DFT results

| Formula | Symmetry | Case | Functional | Remark | Result | lab value |
|---|---|---|---|---|---|---|
| Al3N2As | P63mc | - | PET-OMAD-S (machine-learned potential) | - | volume 13.7 Å^3/atom | - |
| KRbGeAs2 | Ima2 | - | AM05 | doubtful: it includes the strain energy of another functional's geometry | enthalpy of mixing ΔH_mix from the Ibam end members Rb2GeAs2 and K2GeAs2 2.861 meV atom⁻¹ | - |
| Ta5W4 | P-3m1 | - | DFT-r2SCAN | - | volume 16.9 Å^3/atom | - |
| TaPd | P4/nmm | +1.6% axial strain along [100] at fixed cross-section | DFT-r2SCAN | - | mean nearest-neighbour (NN) spacing 2.709 Å; shortest bond length from Ta to its first coordination sphere 2.709 Å; first-shell Ta bond distance (max.) 3.340 Å | - |
| AuCuAl2Se4 | I-4 | - | DFT-HSE06 | without LO-TO splitting | highest optical phonon frequency at Γ 369 cm^-1 | - |
| InGaN2 | I-42d | (001) in-plane biaxial strain of +1% | DFT-r2SCAN | - | relative change in the (001) interplanar spacing -1.280 % | - |
| stannic selenide (SnSe2) | I-42d | uniaxial [110] strain of -1.5% | DD-RSH-CAM | - | calculated lowest direct bandgap 2.694 eV | unstrained SnSe2 (CdI2 type (C6), P-3m1): smallest direct gap = 1.62 eV (direct transition, optical absorption) |
| zinc monosulfide (ZnS) | P63mc | +3% biaxial strain in (0001), no Poisson relaxation | PBEsol0 | - | calculated lowest direct bandgap 3.534 eV | unstrained ZnS (zincblende, F-43m): band gap = 3.7 eV (300 K) |
| CaAl2PtPb | Fmm2 | - | rev-vdW-DF2 | - | density of states within about 0.4 eV of the Fermi energy 0.350 states/eV per atom | - |
| Ag2ZnPbS4 | I-4 | (001) in-plane biaxial strain of -1% | PET-OMat-S (machine-learned potential) | - | E_strained − E_unstrained 0.745 meV atom⁻¹; half-trace of the in-plane stress tensor (compression negative) -0.476 GPa | - |
| Cd4SSe2Te | R3m | - | DFT-r2SCAN | - | volume 29.4 Å^3/atom | - |
| HfTi2Mo | Immm | keeping the HfTi2Cr lattice | DFT-r2SCAN | - | mean nearest-neighbour (NN) spacing 2.639 Å; average Mo-site bond length (8 nearest neighbors) 2.695 Å | - |
| Hf5TiIn2 | C222 | - | DFT-PBEsol | - | formation energy -0.16 eV/atom | - |
| CGeSi6 | Cm | - | HISS | - | volume 17.3 Å^3/atom | - |
| SrNiSi | P4/nmm | (001) in-plane biaxial strain of +1% | DFT-r2SCAN | - | minimum optical phonon frequency ω_min at the Γ point (imaginary modes negative) 81.68 cm^-1 | - |
| Nb2WB6 | R-3m | - | PET-OMat-S (machine-learned potential) | - | C44 181.9 GPa; isotropic Poisson ratio (VRH) 0.229; speed of sound (longitudinal, polycrystalline) 7.736 km s⁻¹; polycrystalline shear wave velocity 4.589 km s⁻¹; θD from elastic constants 722.7 K | - |
| HfRhNiCu | Pmmm | +0.8% biaxial strain in the (001) plane | DFT-r2SCAN | without LO-TO splitting | highest optical phonon frequency at Γ 239 cm^-1 | - |
| Cd3GeI8 | R-3m | (0001) in-plane biaxial strain of -0.5% | r²SCAN+rVV10 | - | lattice constant a 8.439 Å; unit-cell parameter c 20.85 Å; ρ 5.521 g/cm³; mean nearest-neighbour (NN) spacing 2.991 Å; shortest bond length from Cd to its first coordination sphere 2.983 Å; first-shell Cd bond distance (max.) 2.996 Å | - |
| AgAl7 | Fm-3m | - | PET-OMat-S (machine-learned potential) | without LO-TO splitting | highest optical phonon frequency at Γ 308 cm^-1 | - |
| WCu2Ag | P4/mmm | - | vdW-DF3-opt1 | - | density of states within about 0.2 eV of the Fermi energy 0.557 states/eV per atom; average Fermi velocity 4.866 10⁵ m/s | - |
| tetragonal lanthanum orthovanadate | I41/amd | - | optB88-vdW | - | calculated lowest direct bandgap 2.943 eV | - |
| ScZnAlO4 | Imma | - | DFT-PBEsol | - | calculated lowest direct bandgap 3.382 eV | - |
| CaLaZnCu | P3m1 | - | DFT-PBEsol | - | electron-phonon resistivity at 300 K 76.2 uOhm cm | - |
| LuScO2S | P4mm | - | HSE06+BSE | - | refractive index at 589 nm including excitonic effects 2.357 | - |
| magnesium boronitride (Mg3BN3) | P63/m | - | TASK | - | CBM effective mass 0.35 mₑ | - |
| HfZrTa2Si2 | I4mm | - | DFT-PBEsol | without LO-TO splitting | highest optical phonon frequency at Γ 363 cm^-1 | - |
| Ru2Ga3 | I4/mmm | - | r²SCAN+SOC | - | volume 13.8 Å^3/atom | - |
| Mg2IrAl3 | P63/mmc | - | DFT-HSE06 | - | calculated E_gap 0.00 eV | - |
| Lu2SiSe | R-3m | - | r²SCAN+D3(BJ)-ATM | - | formation energy -1.41 eV/atom | - |
| InGeSb | P63mc | - | DFT-PBEsol | - | volume 25.7 Å^3/atom | - |
| Sr2Fe2OS2H2 | I4/mmm | - | DFT-HSE06 | - | formation energy -1.27 eV/atom | - |
| Ba4SrTe5 | I4/mmm | - | BLYP | doubtful: it includes the strain energy of another functional's geometry | formation energy -1.89 eV/atom | - |